Simulation summary

[DFT-r2SCAN] Li7Rh2Cd4Ge3 (space group No. 115): formation energy = -0.36 eV per atom
[DFT-HSE06] Ga2HfS4 (space group No. 156): computed least direct gap = 2.37 eV
[r2SCAN+D3] wurtzite CuI (space group P63mc): density = 5.92 g/cm³, energy above competing phases = 11 meV/atom [observed: CuI (marshite, F-43m): density = 5.67 g/cm³]
[HSEsol] MgZnBe4N4 (space group R3m): net magnetic moment = 0.00 μB per atom
[DFT-r2SCAN] LiMnP (space group No. 129): largest atomic moment = 3.83 μB, magnetisation = 0.00 T, lead of parallel spins over the best other order = -526 meV per magnetic atom
[the RPA on formation and cohesion (on PBEsol's orbitals)] Heusler LiAg2Sn (space group No. 225) (remark: from white Sn): formation energy by the RPA = -0.24 eV per atom
[DFT-r2SCAN] LiYTe2 (space group No. 164): density = 5.02 g/cm³, energy above competing phases = 22 meV/atom, cohesive energy = 4.08 eV/atom
[DFT-PBE] Na4WO5 (space group No. 2): computed band gap = 3.42 eV
[DFT-PBEsol] EuNi3Cu2 (space group No. 191): energy to lift an f electron into the empty bands, in the Hubbard-I limit = 6.3 eV
[DFT-r2SCAN] ScFeC2 (space group No. 129), no spin: formation energy = -0.20 eV per atom
[HSE06+D3] Hg3S2 (space group C2/m): formation energy = -0.16 eV per atom
[r2SCAN+U] NaMnVO4 (space group No. 9): formation energy = -2.31 eV per atom
[r2SCAN+U+rVV10] Cs3MnI5 (space group No. 140): density = 4.34 g/cm³, energy above competing phases = 0 meV/atom
[DFT-r2SCAN] TcNiAl2 (space group No. 225): net magnetic moment = 0.00 μB per atom
[r2SCAN+rVV10] UMnCN (space group No. 62): net magnetic moment = 0.00 μB per atom
[r2SCAN+rVV10] Cs2Co3S4 (space group No. 72): net magnetic moment = 0.00 μB per atom